First-principles data

compound & space group & method & calculated smallest direct band-gap energy E$_{g}$,dir [eV] \\
\hline
C9H11O3N & P1 & r2SCAN+rVV10 & 3.81 \\